Q: What does PBEsol give for the lanthanum scandium aluminum oxide La₂ScAlO₆ (R3̄, #148) (-2% biaxial strain in the (0001) plane)?
A: The atomic volume is 11.6 Å³/atom.